Computed values

With HSEsol, we obtain for a neutral Mn vacancy in ilmenite-type MnNiO3 (space group R-3) (40-atom cell) a computed E_LUMO − E_HOMO of 1.334 eV, a net magnetic moment of the simulation cell (spin only) of 7 μ_B and a largest atomic spin magnetic moment of 2.592 μ_B.